At the r²SCAN+rVV10 level, Zr3Si (100) on RbLaO2 (10-14) shows a shortest interatomic distance across the interface of 2.09 Å and an interface dipole (ID) of 3.31 eV.
According to r²SCAN+rVV10, YCu5 (10-10) on CaIn2P2 (0001) has a shortest interatomic distance across the interface of 2.48 Å and an interface dipole (ID) of -0.84 eV.